Calculated properties

According to LAK + Boltzmann transport with a constant relaxation time, PtPb3Bi (P4_2/mnm) (r2SCAN structure) (remark: the same calculation in r2SCAN missed its lab check on Hall coefficients for a constant mean free path; without dispersion, so weakly bound layers or chains may lie too far apart; the mean Hall coefficient's sign depends on the scattering that is assumed) has a low-field ordinary Hall constant at 295 K for a field applied along the a direction (positive if hole-like) of -1.37 ×10⁻¹⁰ m³/C, an ordinary weak-field Hall coefficient at 295 K with the field along the c axis (negative for electron-like carriers) of -2.17 ×10⁻¹⁰ m³/C and an ordinary Hall effect (OHE) coefficient averaged over orientations at 295 K (weak field, negative for electrons) of -1.64 ×10⁻¹⁰ m³/C. According to HSE06 + Boltzmann transport with a constant relaxation time, monoclinic RhBi2 (r2SCAN structure, axes b < a < c) (remark: the same calculation in r2SCAN missed its lab check on Hall coefficients for a constant mean free path; so anisotropic that a polycrystal's value can lie far from the mean) has an ordinary Hall effect (OHE) coefficient averaged over orientations at 295 K (weak field, negative for electrons) of 2.06 ×10⁻¹⁰ m³/C. At the PBEsol + Boltzmann transport with a constant relaxation time level, YIr2Si2 (I4/mmm) (r2SCAN structure) (remark: the same calculation in r2SCAN missed its lab check on Hall coefficients for a constant mean free path) shows a low-field ordinary Hall constant at 295 K for a field applied along the a direction (positive if hole-like) of 5.74 ×10⁻¹⁰ m³/C, an ordinary weak-field Hall coefficient at 295 K with the field along the c axis (negative for electron-like carriers) of 4.52 ×10⁻¹⁰ m³/C and an ordinary Hall effect (OHE) coefficient averaged over orientations at 295 K (weak field, negative for electrons) of 5.33 ×10⁻¹⁰ m³/C. According to PBEsol + Boltzmann transport with a constant relaxation time, gallium (Cmcm) (r2SCAN structure, axes a < c < b) (remark: the same calculation in r2SCAN missed its lab check on Hall coefficients for a constant mean free path; the lattice has imaginary phonons at 295 K in one or more functionals; the mean Hall coefficient's sign depends on the scattering that is assumed) has a low-field ordinary Hall constant at 295 K for a field applied along the a direction (positive if hole-like) of -0.026 ×10⁻¹⁰ m³/C, an ordinary Hall effect (OHE) coefficient in a weak b-axis magnetic field at 295 K (negative for electrons) of 0.132 ×10⁻¹⁰ m³/C, an ordinary weak-field Hall coefficient at 295 K with the field along the c axis (negative for electron-like carriers) of -0.016 ×10⁻¹⁰ m³/C and an ordinary Hall effect (OHE) coefficient averaged over orientations at 295 K (weak field, negative for electrons) of 0.030 ×10⁻¹⁰ m³/C. At the HSE06 + Boltzmann transport with a constant relaxation time level, ScHCl (R-3m) (r2SCAN structure) (remark: the same calculation in r2SCAN missed its lab check on Hall coefficients for a constant mean free path; without dispersion, so weakly bound layers or chains may lie too far apart; a component's sign depends on the scattering that is assumed; so anisotropic that a polycrystal's value can lie far from the mean; numerically unsure, as it hardly conducts in one direction) shows a low-field ordinary Hall constant at 295 K for a field applied along the a direction (positive if hole-like) of -49.7 ×10⁻¹⁰ m³/C, an ordinary weak-field Hall coefficient at 295 K with the field along the c axis (negative for electron-like carriers) of 58.9 ×10⁻¹⁰ m³/C and an ordinary Hall effect (OHE) coefficient averaged over orientations at 295 K (weak field, negative for electrons) of -13.5 ×10⁻¹⁰ m³/C. At the r²SCAN + Boltzmann transport with a constant mean free path level, divanadium phosphide (Pnma) (r2SCAN structure, axes b < a < c) (remark: this method missed its lab check; the bands' parts of the mean Hall coefficient nearly cancel, so unequal scattering could change even its sign) shows a low-field ordinary Hall constant at 295 K for a field applied along the a direction (positive if hole-like) of -1.11 ×10⁻¹⁰ m³/C, an ordinary Hall effect (OHE) coefficient in a weak b-axis magnetic field at 295 K (negative for electrons) of -1.19 ×10⁻¹⁰ m³/C, an ordinary weak-field Hall coefficient at 295 K with the field along the c axis (negative for electron-like carriers) of -1.21 ×10⁻¹⁰ m³/C and an ordinary Hall effect (OHE) coefficient averaged over orientations at 295 K (weak field, negative for electrons) of -1.17 ×10⁻¹⁰ m³/C. At the HSE06 + Boltzmann transport with a constant mean free path level, YRh3Si2 (Imma) (r2SCAN structure, axes c < a < b) (remark: the same calculation in r2SCAN missed its lab check; a component's sign depends on the scattering that is assumed; so anisotropic that a polycrystal's value can lie far from the mean) shows a low-field ordinary Hall constant at 295 K for a field applied along the a direction (positive if hole-like) of -4.36 ×10⁻¹⁰ m³/C, an ordinary Hall effect (OHE) coefficient in a weak b-axis magnetic field at 295 K (negative for electrons) of 32.3 ×10⁻¹⁰ m³/C, an ordinary weak-field Hall coefficient at 295 K with the field along the c axis (negative for electron-like carriers) of 37.7 ×10⁻¹⁰ m³/C and an ordinary Hall effect (OHE) coefficient averaged over orientations at 295 K (weak field, negative for electrons) of 21.9 ×10⁻¹⁰ m³/C. According to PBEsol + Boltzmann transport with electron-phonon scattering, Li2AuGe (F-43m) (remark: the same calculation in r2SCAN missed its lab check on Hall coefficients for a constant mean free path) has a normal Hall coefficient at 295 K (low field, negative for n-type conduction) of 1.86 ×10⁻¹⁰ m³/C and a Hall mobility limited by electron-phonon scattering at T = 295 K of 16 cm²/Vs. At the PBEsol + Boltzmann transport with a constant relaxation time level, Ba2Bi3 (Immm) (r2SCAN structure, axes a < b < c) (remark: the same calculation in r2SCAN missed its lab check on Hall coefficients for a constant mean free path; without dispersion, so weakly bound layers or chains may lie too far apart; a component's sign depends on the scattering that is assumed; so anisotropic that a polycrystal's value can lie far from the mean) shows a low-field ordinary Hall constant at 295 K for a field applied along the a direction (positive if hole-like) of -0.717 ×10⁻¹⁰ m³/C, an ordinary Hall effect (OHE) coefficient in a weak b-axis magnetic field at 295 K (negative for electrons) of 13.8 ×10⁻¹⁰ m³/C, an ordinary weak-field Hall coefficient at 295 K with the field along the c axis (negative for electron-like carriers) of 5.25 ×10⁻¹⁰ m³/C and an ordinary Hall effect (OHE) coefficient averaged over orientations at 295 K (weak field, negative for electrons) of 6.11 ×10⁻¹⁰ m³/C. According to HSE06 + Boltzmann transport with a constant relaxation time, CaPtGe (Pnma) (r2SCAN structure, axes b < a < c) (remark: the same calculation in r2SCAN missed its lab check on Hall coefficients for a constant mean free path; a component's sign depends on the scattering that is assumed) has a low-field ordinary Hall constant at 295 K for a field applied along the a direction (positive if hole-like) of 4.94 ×10⁻¹⁰ m³/C, an ordinary Hall effect (OHE) coefficient in a weak b-axis magnetic field at 295 K (negative for electrons) of -1.06 ×10⁻¹⁰ m³/C, an ordinary weak-field Hall coefficient at 295 K with the field along the c axis (negative for electron-like carriers) of -0.111 ×10⁻¹⁰ m³/C and an ordinary Hall effect (OHE) coefficient averaged over orientations at 295 K (weak field, negative for electrons) of 1.26 ×10⁻¹⁰ m³/C. According to LAK + Boltzmann transport with a constant mean free path, CuZr2S4 (Fd-3m) (r2SCAN structure) (remark: the same calculation in r2SCAN missed its lab check) has a normal Hall coefficient at 295 K (low field, negative for n-type conduction) of -8.20 ×10⁻¹⁰ m³/C. At the r²SCAN + Boltzmann transport with a constant mean free path level, Cu3Au-type VIr3 (r2SCAN structure) (remark: this method missed its lab check; the bands' parts of the mean Hall coefficient nearly cancel, so unequal scattering could change even its sign) shows a normal Hall coefficient at 295 K (low field, negative for n-type conduction) of 0.309 ×10⁻¹⁰ m³/C. According to r²SCAN + spin-orbit coupling + Boltzmann transport with a constant mean free path, YB4 (P4/mbm) (r2SCAN structure) (remark: the same calculation in r2SCAN missed its lab check; so anisotropic that a polycrystal's value can lie far from the mean) has a low-field ordinary Hall constant at 295 K for a field applied along the a direction (positive if hole-like) of -1.06 ×10⁻¹⁰ m³/C, an ordinary weak-field Hall coefficient at 295 K with the field along the c axis (negative for electron-like carriers) of -16.6 ×10⁻¹⁰ m³/C and an ordinary Hall effect (OHE) coefficient averaged over orientations at 295 K (weak field, negative for electrons) of -6.24 ×10⁻¹⁰ m³/C. At the r²SCAN + spin-orbit coupling + Boltzmann transport with a constant mean free path level, NbRhP (Pnma) (r2SCAN structure, axes b < a < c) (remark: the same calculation in r2SCAN missed its lab check; a component's sign depends on the scattering that is assumed) shows a low-field ordinary Hall constant at 295 K for a field applied along the a direction (positive if hole-like) of 0.272 ×10⁻¹⁰ m³/C, an ordinary Hall effect (OHE) coefficient in a weak b-axis magnetic field at 295 K (negative for electrons) of -5.72 ×10⁻¹⁰ m³/C, an ordinary weak-field Hall coefficient at 295 K with the field along the c axis (negative for electron-like carriers) of -2.80 ×10⁻¹⁰ m³/C and an ordinary Hall effect (OHE) coefficient averaged over orientations at 295 K (weak field, negative for electrons) of -2.75 ×10⁻¹⁰ m³/C. According to HSE06 + Boltzmann transport with a constant relaxation time, CaPdIn2 (Cmcm) (r2SCAN structure, axes a < c < b) (remark: the same calculation in r2SCAN missed its lab check on Hall coefficients for a constant mean free path; a component's sign depends on the scattering that is assumed) has a low-field ordinary Hall constant at 295 K for a field applied along the a direction (positive if hole-like) of -0.771 ×10⁻¹⁰ m³/C, an ordinary Hall effect (OHE) coefficient in a weak b-axis magnetic field at 295 K (negative for electrons) of 2.44 ×10⁻¹⁰ m³/C, an ordinary weak-field Hall coefficient at 295 K with the field along the c axis (negative for electron-like carriers) of 1.39 ×10⁻¹⁰ m³/C and an ordinary Hall effect (OHE) coefficient averaged over orientations at 295 K (weak field, negative for electrons) of 1.02 ×10⁻¹⁰ m³/C. At the HSE06 + Boltzmann transport with a constant relaxation time level, SrAg4Sb2 (R-3m) (r2SCAN structure) (remark: the same calculation in r2SCAN missed its lab check on Hall coefficients for a constant mean free path; the mean Hall coefficient's sign depends on the scattering that is assumed) shows a low-field ordinary Hall constant at 295 K for a field applied along the a direction (positive if hole-like) of -28.4 ×10⁻¹⁰ m³/C, an ordinary weak-field Hall coefficient at 295 K with the field along the c axis (negative for electron-like carriers) of 99.2 ×10⁻¹⁰ m³/C and an ordinary Hall effect (OHE) coefficient averaged over orientations at 295 K (weak field, negative for electrons) of 14.2 ×10⁻¹⁰ m³/C. At the HSE06 + Boltzmann transport with a constant relaxation time level, α-lanthanum (r2SCAN structure) (remark: the same calculation in r2SCAN missed its lab check on Hall coefficients for a constant mean free path; the structure isn't fully relaxed; the lattice has imaginary phonons at 295 K in one or more functionals) shows a low-field ordinary Hall constant at 295 K for a field applied along the a direction (positive if hole-like) of 0.211 ×10⁻¹⁰ m³/C, an ordinary weak-field Hall coefficient at 295 K with the field along the c axis (negative for electron-like carriers) of -1.66 ×10⁻¹⁰ m³/C and an ordinary Hall effect (OHE) coefficient averaged over orientations at 295 K (weak field, negative for electrons) of -0.413 ×10⁻¹⁰ m³/C. At the r²SCAN + spin-orbit coupling + Boltzmann transport with a constant mean free path level, epsilon-zirconium dihydride (I4/mmm) (r2SCAN structure) (remark: the same calculation in r2SCAN missed its lab check) shows a low-field ordinary Hall constant at 295 K for a field applied along the a direction (positive if hole-like) of -1.23 ×10⁻¹⁰ m³/C, an ordinary weak-field Hall coefficient at 295 K with the field along the c axis (negative for electron-like carriers) of -9.40 ×10⁻¹⁰ m³/C and an ordinary Hall effect (OHE) coefficient averaged over orientations at 295 K (weak field, negative for electrons) of -3.95 ×10⁻¹⁰ m³/C. At the r²SCAN + spin-orbit coupling + Boltzmann transport with a constant mean free path level, MAX-phase V2GaC (r2SCAN structure) (remark: the same calculation in r2SCAN missed its lab check) shows a low-field ordinary Hall constant at 295 K for a field applied along the a direction (positive if hole-like) of -1.82 ×10⁻¹⁰ m³/C, an ordinary weak-field Hall coefficient at 295 K with the field along the c axis (negative for electron-like carriers) of 0.691 ×10⁻¹⁰ m³/C and an ordinary Hall effect (OHE) coefficient averaged over orientations at 295 K (weak field, negative for electrons) of -0.981 ×10⁻¹⁰ m³/C. According to LAK + Boltzmann transport with a constant mean free path, MoBe12 (I4/mmm) (r2SCAN structure) (remark: the same calculation in r2SCAN missed its lab check; the mean Hall coefficient's sign depends on the scattering that is assumed) has a low-field ordinary Hall constant at 295 K for a field applied along the a direction (positive if hole-like) of -0.961 ×10⁻¹⁰ m³/C, an ordinary weak-field Hall coefficient at 295 K with the field along the c axis (negative for electron-like carriers) of -1.32 ×10⁻¹⁰ m³/C and an ordinary Hall effect (OHE) coefficient averaged over orientations at 295 K (weak field, negative for electrons) of -1.08 ×10⁻¹⁰ m³/C. At the LAK + Boltzmann transport with a constant mean free path level, Ca2Hg (Pnma) (r2SCAN structure, axes b < a < c) (remark: the same calculation in r2SCAN missed its lab check; so anisotropic that a polycrystal's value can lie far from the mean) shows a low-field ordinary Hall constant at 295 K for a field applied along the a direction (positive if hole-like) of -7.07 ×10⁻¹⁰ m³/C, an ordinary Hall effect (OHE) coefficient in a weak b-axis magnetic field at 295 K (negative for electrons) of -8.57 ×10⁻¹⁰ m³/C, an ordinary weak-field Hall coefficient at 295 K with the field along the c axis (negative for electron-like carriers) of -6.54 ×10⁻¹⁰ m³/C and an ordinary Hall effect (OHE) coefficient averaged over orientations at 295 K (weak field, negative for electrons) of -7.39 ×10⁻¹⁰ m³/C. According to PBEsol + Boltzmann transport with a constant relaxation time, HgCd2 (I4/mmm) (r2SCAN structure) (remark: the same calculation in r2SCAN missed its lab check on Hall coefficients for a constant mean free path; the mean Hall coefficient's sign depends on the scattering that is assumed) has a low-field ordinary Hall constant at 295 K for a field applied along the a direction (positive if hole-like) of -0.295 ×10⁻¹⁰ m³/C, an ordinary weak-field Hall coefficient at 295 K with the field along the c axis (negative for electron-like carriers) of -0.702 ×10⁻¹⁰ m³/C and an ordinary Hall effect (OHE) coefficient averaged over orientations at 295 K (weak field, negative for electrons) of -0.431 ×10⁻¹⁰ m³/C. According to PBEsol + Boltzmann transport with a constant mean free path, D024 TiPt3 (P63/mmc) (r2SCAN structure) (remark: the same calculation in r2SCAN missed its lab check) has a low-field ordinary Hall constant at 295 K for a field applied along the a direction (positive if hole-like) of 8.47 ×10⁻¹⁰ m³/C, an ordinary weak-field Hall coefficient at 295 K with the field along the c axis (negative for electron-like carriers) of 46.2 ×10⁻¹⁰ m³/C and an ordinary Hall effect (OHE) coefficient averaged over orientations at 295 K (weak field, negative for electrons) of 21.1 ×10⁻¹⁰ m³/C. At the HSE06 + Boltzmann transport with a constant mean free path level, L12 Pt3Ga (r2SCAN structure) (remark: the same calculation in r2SCAN missed its lab check; the lattice has imaginary phonons at 295 K in one or more functionals) shows a normal Hall coefficient at 295 K (low field, negative for n-type conduction) of 2.01 ×10⁻¹⁰ m³/C.